anatase TiO$_2$ co-doped with 1 Al on Ti and 1 Cl on O sites per 8 formula units, lowest-energy configuration in the search, zero-stress geometry, symmetry P1, a ≤ b along the parent anatase axes, single-domain crystal at constant strain, 0 K; DFT-LDA (remark: the same calculation in r2SCAN+rVV10 missed its lab check; the cell is polar, so this may be a frozen ferroelectric's response); lowest principal static k-value 22.9; middle principal value of the diagonalised static permittivity tensor 37.5; largest principal static dielectric constant 67.8
perovskite SrTiO3 with 1 Sr for Ti and 1 O vacancy in 8 formula units, lowest arrangement found, stress-free, space group P1, pseudocubic axes a ≤ b ≤ c, single domain at 0 K and fixed strain; GGA-PBEsol (remark: the same calculation in r2SCAN+rVV10 missed its lab check; the cell is polar, so this may be a frozen ferroelectric's response; omits the quantum motion that keeps real SrTiO3 non-polar); lowest principal static k-value 33.1; middle principal value of the diagonalised static permittivity tensor 45.9; largest principal static dielectric constant 56.2
Al-doped rutile TiO$_2$ with 2 Al replacing Ti and 1 O vacancy per 8 formula units, pseudomorphic (101) film on IrO$_2$, lowest-energy arrangement identified, space group P1, parent rutile axes, single-domain constant-strain response at 0 K; DFT-LDA (remark: the same calculation in r2SCAN+rVV10 missed its lab check; undoped rutile TiO2 comes out much too soft); lowest principal static k-value 28.1; middle principal value of the diagonalised static permittivity tensor 35.6; largest principal static dielectric constant 69.8
rutile TiO2 with 2 Al for Ti and 1 O vacancy in 16 formula units, lowest arrangement found, (101) film at 0% biaxial strain, space group Cm, the ideal rutile cell's axes, single domain at 0 K and fixed strain; GGA-PBEsol (remark: the same calculation in r2SCAN+rVV10 missed its lab check; functionals give different space groups; for one orientation of the dopants; the cell is polar, so this may be a frozen ferroelectric's response; undoped rutile TiO2 comes out much too soft); lowest principal static k-value 71.2; middle principal value of the diagonalised static permittivity tensor 153; largest principal static dielectric constant 290
rutile TiO$_2$ codoped with 2 La_Ti and 2 F_O per 8 f.u., minimum-energy configuration among those tried, relaxed to σ = 0, SG P1, ideal rutile axes a ≤ b, one domain, 0 K, constant strain; DFT-LDA (remark: the same calculation in r2SCAN+rVV10 missed its lab check; the rutile cell is partly reconstructed; undoped rutile TiO2 comes out much too soft); lowest principal static k-value 12.9; middle principal value of the diagonalised static permittivity tensor 37.3; largest principal static dielectric constant 39.7
rutile TiO2 with 1 Mg for Ti and 2 interstitial H in 8 formula units, lowest arrangement found, stress-free, space group Cm, the ideal rutile cell's axes a ≤ b, single domain at 0 K and fixed strain; r²SCAN+rVV10 with PBEsol's Born charges and ε∞ (remark: this method missed its lab check; undoped rutile TiO2 comes out much too soft); lowest principal static k-value 40.9; middle principal value of the diagonalised static permittivity tensor 44.5; largest principal static dielectric constant 89.5
rock-salt MgO with 1 Be for Mg in 16 formula units, (111) film clamped to the lattice of VN, space group Cm, pseudocubic axes a ≤ b ≤ c, single domain at 0 K and fixed strain; GGA-PBEsol (remark: the same calculation in r2SCAN+rVV10 missed its lab check; r2SCAN+rVV10 misses the rise in permittivity seen in real (Be,Mg)O films); lowest principal static k-value 9.25; middle principal value of the diagonalised static permittivity tensor 9.40; largest principal static dielectric constant 10.5
perovskite SrTiO$_3$:La,Al (1 La_Sr + 1 Al_Ti per 8 f.u.), one stress-free quasi-random supercell, space group: P1, pseudocubic axes: a ≤ b ≤ c, single domain, temperature: 0 K, strain: fixed; GGA-PBEsol (remark: the same calculation in r2SCAN+rVV10 missed its lab check; the cell is polar, so this may be a frozen ferroelectric's response; omits the quantum motion that keeps real SrTiO3 non-polar); lowest principal static k-value 183; middle principal value of the diagonalised static permittivity tensor 273; largest principal static dielectric constant 405
superlattice of alternating rutile TiO$_2$ and SnO$_2$ layers in the (101) orientation, period of 2 + 1 cation planes, zero-stress cell, P21/c symmetry, axes of the ideal rutile cell, single domain, constant strain, T = 0 K; r²SCAN+rVV10 with PBEsol's Born charges and ε∞ (remark: this method missed its lab check; the rutile cell can't hold a distortion that may lower it; undoped rutile TiO2 comes out much too soft); lowest principal static k-value 30.6; middle principal value of the diagonalised static permittivity tensor 39.7; largest principal static dielectric constant 51.8
perovskite SrTiO$_3$:La,Al (1 La_Sr + 1 Al_Ti per 4 f.u.), lowest-energy configuration found, (001) film under +2% biaxial strain, space group P1, pseudocubic axes with a ≤ b, single domain, constant strain, 0 K; DFT-LDA (remark: the same calculation in r2SCAN+rVV10 missed its lab check; functionals disagree on how polar it is; for one orientation of the dopants; the cell is polar, so this may be a frozen ferroelectric's response; its symmetry isn't settled; omits the quantum motion that keeps real SrTiO3 non-polar); lowest principal static k-value 49.3; middle principal value of the diagonalised static permittivity tensor 154; largest principal static dielectric constant 700
Ruddlesden-Popper Sr4Ti3O10, (001) film at +0.5% biaxial strain, space group Cmc21, the ideal Ruddlesden-Popper cell's axes a ≤ b, single domain at 0 K and fixed strain; GGA-PBEsol (remark: the same calculation in r2SCAN+rVV10 missed its lab check; functionals disagree on whether it's polar; the cell is polar, so this may be a frozen ferroelectric's response; its symmetry isn't settled); lowest principal static k-value 37.6; middle principal value of the diagonalised static permittivity tensor 510; largest principal static dielectric constant 1040
Al-doped rutile TiO$_2$ with 2 Al replacing Ti and 1 O vacancy per 8 formula units, pseudomorphic (100) film on RuO$_2$, lowest-energy arrangement identified, space group P1, parent rutile axes, single-domain constant-strain response at 0 K; r²SCAN+rVV10 with PBEsol's Born charges and ε∞ (remark: this method missed its lab check; functionals give different space groups; the cell is polar, so this may be a frozen ferroelectric's response; undoped rutile TiO2 comes out much too soft); lowest principal static k-value 28.8; middle principal value of the diagonalised static permittivity tensor 31.8; largest principal static dielectric constant 67.0
perovskite LaScO3, (111) film at -2% biaxial strain, space group P21/c, pseudocubic axes a ≤ b ≤ c, single domain at 0 K and fixed strain; DFT-LDA (remark: not checked against measurements); lowest principal static k-value 25.9; middle principal value of the diagonalised static permittivity tensor 28.1; largest principal static dielectric constant 28.1
rutile polymorph of TiO$_2$, (111) film at -3% biaxial strain, space group Cm, the ideal rutile cell's axes a ≤ b, single domain at 0 K and fixed strain; GGA-PBEsol (remark: the same calculation in r2SCAN+rVV10 missed its lab check; functionals disagree over twofold along one direction; functionals disagree on how polar it is; the cell is polar, so this may be a frozen ferroelectric's response; undoped rutile TiO2 comes out much too soft); lowest principal static k-value 89.4; middle principal value of the diagonalised static permittivity tensor 132; largest principal static dielectric constant 153
perovskite SrTiO3 with 2 interstitial H and 1 Sr vacancy in 4 formula units, lowest arrangement found, stress-free, space group Cm, pseudocubic axes a ≤ b ≤ c, single domain at 0 K and fixed strain; GGA-PBEsol (remark: the same calculation in r2SCAN+rVV10 missed its lab check; functionals disagree over twofold along one direction; the cell is polar, so this may be a frozen ferroelectric's response; omits the quantum motion that keeps real SrTiO3 non-polar); lowest principal static k-value 29.4; middle principal value of the diagonalised static permittivity tensor 33.5; largest principal static dielectric constant 92.1
perovskite LaInO3, stress-free, space group Pnma, pseudocubic axes a ≤ b ≤ c, single domain at 0 K and fixed strain; GGA-PBEsol; lowest principal static k-value 22.8; middle principal value of the diagonalised static permittivity tensor 25.2; largest principal static dielectric constant 31.0